| Compound | Space group | System | Theory | Remark | Result |
|---|---|---|---|---|---|
| monoclinic As2Te3 | - | interstitial carbon (C_i) | DD-RSH-CAM | a lower state may be missing; spin-orbit coupling matters here, and is left out; a charge may not be stable; this method missed its lab check | ε(2+/1+) − Ev 0.25 eV; Ec − ε(2+/1+) 0.36 eV |
| Si | - | bismuth–carbon defect pair (Bi_Si–C_Si), total magnetization (μB): 1 for q = 0, 0 for q = -1 | r2SCAN | this method missed its lab check | acceptor ionization energy (0/1−) 0.74 eV; Ec − ε(0/1−) 0.03 eV |
| Zn4SeS3 | P-43m | Ta on Zn's site, an ordered alloy | r2SCAN with HSE06 band edges | spin-orbit coupling matters here, and is left out; less sure for a partly filled d or f shell; an unsure finite-size correction; the host's gap may be too narrow | ε(3+/2+) − Ev 0.69 eV; Ec − ε(3+/2+) 2.34 eV |
| Hf1 O4 Zr1 | Pc, #7 | nitrogen–strontium defect pair (N_O–Sr_Hf), ordered alloy, lowest-energy configuration for each charge state | HSE06 | not checked against measurements | ε(1+/0) − Ev 2.18 eV; pressure coefficient of the (+1/0) transition level relative to the valence band maximum 12 meV/GPa; pressure coefficient of EC − ε(+1/0) -1 meV/GPa |
| Ga1 In1 O4 Zn1 | P2/m, #10 | tin–oxygen defect pair (Sn_In–O_i), cation-ordered structure, In site coordinated by 6 O, average distance 2.19 Å, total magnetic moment 1 μB for q = 0 and 0 μB for q = -1 | r2SCAN | one charge is never the lowest (negative U); it has rearranged away from the named sites; the pair isn't bound at some charges; this method missed its lab check | acceptor ionization energy (0/1−) 1.22 eV; Ec − ε(0/1−) 0.57 eV |
| Te1 Zn1 | - | tin at the zinc position (Sn_Zn), total magnetization (μB): 0 for q = +2, 1 for q = +1 | HSE06 | - | ε(2+/1+) − Ev 0.73 eV; Ec − ε(2+/1+) 1.51 eV |
| Mg1 Se8 Zn7 | F-43m, #216 | rhodium at the zinc position (Rh_Zn), alloy with ordered site occupancy, 4b crystallographic site with 4 adjacent selenium atoms, 2.47 Å away on average | r2SCAN with HSE06 band edges | less sure for a partly filled d or f shell; a charge may not be stable; the host's gap may be too narrow | ε(2+/1+) − Ev 0.15 eV; Ec − ε(2+/1+) 2.35 eV |
| rhombohedral LaAlO3 | R-3c, #167 | vanadium at the aluminum position | DD-RSH-CAM | less sure for a partly filled d or f shell; r2SCAN misplaces the host's 4f levels; the host's gap may be too wide; this method missed its lab check | ε(2+/1+) − Ev 1.68 eV; Ec − ε(2+/1+) 4.74 eV; ε(1+/0) − Ev 2.98 eV; donor ionization energy (1+/0) 3.44 eV; acceptor ionization energy (0/1−) 4.99 eV; Ec − ε(0/1−) 1.43 eV |
| Ga1 N1 | - | germanium–manganese defect pair (Ge_Ga–Mn_Ga), total magnetization (μB): 4 for q = +1, 5 for q = 0 | HSE06 | - | ε(1+/0) − Ev 1.20 eV; donor ionization energy (1+/0) 2.01 eV |
| one Ag interstitial in carbon-doped oxide (SiCOH) with a methyl-to-Si ratio of 1/3 | - | averaged over the lowest-energy site in each cell | r2SCAN+rVV10 on r2SCAN geometries | not checked against measurements; the glass is a bond-switching model; inside a band | ε(2+/1+) − Ev -0.67 eV |
| 4H-SiC | P63mc | Al on Si's site next to Be on Si's site, in its lowest form at each charge | HSE06 | the spin is unsure; the pair may not be bound; its two charges lie on unlike sites or axes; not checked against measurements | ε(1−/2−) − Ev 0.94 eV; pressure coefficient of the (-1/-2) transition level relative to the valence band maximum 3 meV/GPa; pressure coefficient of EC − ε(-1/-2) 0 meV/GPa |
| adatom of F on free-standing puckered monolayer SnSe | - | - | rev-vdW-DF2 | a carrier spreads over the cell; one charge is never the lowest in HSE06 (negative U); its spin or shape changed in this method; such values missed their lab check | ε(1+/0) − Ev -0.02 eV; donor ionization energy (1+/0) 1.03 eV; (+1/0) transition level referenced to vacuum -4.55 eV; acceptor ionization energy (0/1−) 0.22 eV; Ec − ε(0/1−) 0.79 eV; (0/-1) transition level referenced to vacuum -4.31 eV |
| monoclinic HfO2 | P2_1/c, #14 | calcium–niobium defect pair (Ca_Hf–Nb_Hf), energetically preferred configuration in each charge state | HSE06 | the pair may not be bound; not checked against measurements | ε(2−/3−) − Ev 5.05 eV; pressure coefficient of the (-2/-3) transition level relative to the valence band maximum 30 meV/GPa; pressure coefficient of EC − ε(-2/-3) -29 meV/GPa |
| rutile MgF2 | P42/mnm | Bi on Mg's site | DD-RSH-CAM | spin-orbit coupling matters here, and is left out; a charge may not be stable; the carriers may be the host's own; the host's gap may be too wide | ε(3+/2+) − Ev 3.66 eV; Ec − ε(3+/2+) 10.56 eV; ε(2+/1+) − Ev 3.68 eV; Ec − ε(2+/1+) 10.54 eV |
| Al1 N1 | - | germanium–germanium defect pair (Ge_Al–Ge_Al), energetically preferred configuration in each charge state | DD-r2SCAN | the pair may not be bound; not checked against measurements | ε(2+/0) − Ev 4.75 eV; pressure coefficient of the (+2/0) transition level relative to the valence band maximum 23 meV/GPa; pressure coefficient of EC − ε(+2/0) 21 meV/GPa |
| Al1 Ga3 P4 | P-43m, #215 | interstitial chlorine (Cl_i), ordered alloy | DD-RSH-CAM | a lower state may be missing; this method missed its lab check | ε(1+/1−) − Ev 1.47 eV; Ec − ε(1+/1−) 0.90 eV |
| sapphire (Al2O3) | - | rhenium at the aluminum position (Re_Al), total magnetization (μB): 2 for q = 0, 1 for q = -1 | r2SCAN | this method missed its lab check | acceptor ionization energy (0/1−) 5.29 eV; Ec − ε(0/1−) 1.86 eV |
| luzonite-type Ga3AlAs4 | - | lithium at the aluminum position (Li_Al), ordered alloy | HSE06 | not converged with the cell's size | ε(1−/2−) − Ev 0.27 eV; Ec − ε(1−/2−) 1.41 eV |
| ferroelectric SrBi2Ta2O9 | - | silver at the bismuth position (Ag_Bi) | r2SCAN with HSE06 band edges | less sure for a partly filled d or f shell; the host's gap is unsure | ε(3+/2+) − Ev 0.84 eV; Ec − ε(3+/2+) 2.92 eV; ε(2+/0) − Ev 0.88 eV; Ec − ε(2+/0) 2.88 eV; ε(0/2−) − Ev 1.67 eV; Ec − ε(0/2−) 2.10 eV |
| β-Si3N4 | P6_3/m, #176 | hafnium–vacancy defect pair (Hf_Si–V_N), N sublattice position coordinated by 3 Si atoms, mean separation 1.73 Å, total spin magnetization 0 μB (charge state -1), 1 μB (charge state -2), metastable state of the -2 defect | r2SCAN | this method missed its lab check | ε(1−/2−) − Ev 4.35 eV; Ec − ε(1−/2−) 0.64 eV |
| cubic La2O3 | - | interstitial platinum (Pt_i) | r2SCAN with HSE06 band edges | a lower state may be missing; spin-orbit coupling matters here, and is left out; less sure for a partly filled d or f shell; r2SCAN misplaces the host's 4f levels; the host's gap may be too narrow; the guest may have taken a host atom's site | ε(0/2−) − Ev 3.76 eV; Ec − ε(0/2−) 1.17 eV |
| α-quartz SiO2 | - | germanium–magnesium defect pair (Ge_Si–Mg_Si), energetically preferred configuration in each charge state | r2SCAN | not checked against measurements | ε(1−/2−) − Ev 2.38 eV; pressure coefficient of the (-1/-2) transition level relative to the valence band maximum 0 meV/GPa; pressure coefficient of EC − ε(-1/-2) 93 meV/GPa |
| H-adatom-decorated Cr_Mo in isolated 1L 2H-MoSe2 | - | - | rev-vdW-DF2 | the same atoms are lower as another defect; such values missed their lab check | ε(1−/2−) − Ev 2.27 eV; Ec − ε(1−/2−) -0.78 eV; (-1/-2) transition level referenced to vacuum -3.26 eV |
| Al1 In1 P2 | P-4m2, #115 | interstitial magnesium (Mg_i) | r2SCAN with HSE06 band edges | a lower state may be missing; the guest may have taken a host atom's site | ε(2+/0) − Ev 1.96 eV; Ec − ε(2+/0) 0.31 eV |
| Ge4 S3 Se1 | P-1, #2 | interstitial oxygen (O_i), ordered alloy | HSE06 | a lower state may be missing; this method missed its lab check | ε(0/2−) − Ev 1.14 eV; Ec − ε(0/2−) 0.50 eV |
| gold adatom defect on an unsupported 2H-WSe2 monolayer with 4% in-plane biaxial tensile strain | - | - | r2SCAN+rVV10 | such values missed their lab check | ε(1+/0) − Ev 0.07 eV; donor ionization energy (1+/0) 1.05 eV; (+1/0) transition level referenced to vacuum -5.34 eV; acceptor ionization energy (0/1−) 1.35 eV; Ec − ε(0/1−) -0.23 eV; (0/-1) transition level referenced to vacuum -4.06 eV |
| Al7BN8 | Cm | Pd on B's site, an ordered alloy | r2SCAN with HSE06 band edges | less sure for a partly filled d or f shell; a charge may not be stable; the host's gap may be too narrow | ε(2+/1+) − Ev 0.29 eV; Ec − ε(2+/1+) 4.79 eV |
| cubic SrTiO3 | Pm-3m, #221 | lithium at the titanium position (Li_Ti) | HSE06 | the host's gap is unsure | ε(1+/0) − Ev 0.81 eV; donor ionization energy (1+/0) 2.52 eV |
| C1 N4 Si2 | Aea2, #41 | rhodium at the silicon position (Rh_Si) | r2SCAN with HSE06 band edges | less sure for a partly filled d or f shell; an unsure finite-size correction; the carriers may be the host's own; a charge may not be stable; the host's gap may be too narrow | ε(2−/3−) − Ev 5.21 eV; Ec − ε(2−/3−) 0.56 eV; ε(3−/4−) − Ev 5.23 eV; Ec − ε(3−/4−) 0.54 eV |
| Bi3 Sb1 Te6 | R-3m, #166 | interstitial potassium (K_i), ordered alloy | DD-RSH-CAM + a hydrogenic model with r2SCAN's band mass | a lower state may be missing; spin-orbit coupling matters here, and is left out; this method missed its lab check | ε(1+/0) − Ev 0.56 eV; donor ionization energy (1+/0) 0.00 eV |
| ceria (CeO2) | Fm-3m, #225 | interstitial iron (Fe_i) | HSE06 | a lower state may be missing; less sure for a partly filled d or f shell; r2SCAN misplaces the host's 4f levels; a charge may not be stable; the host's gap may be too narrow; this method missed its lab check | ε(5+/4+) − Ev 0.57 eV; Ec − ε(5+/4+) 3.06 eV; ε(4+/3+) − Ev 0.67 eV; Ec − ε(4+/3+) 2.95 eV |
| rhombohedral MoS2 | - | interstitial arsenic (As_i) | G₀W₀@r2SCAN + r2SCAN+rVV10 relaxation energies | a lower state may be missing; a charge may not be stable; not converged with the cell's size; not checked against measurements | ε(2+/1+) − Ev 0.31 eV |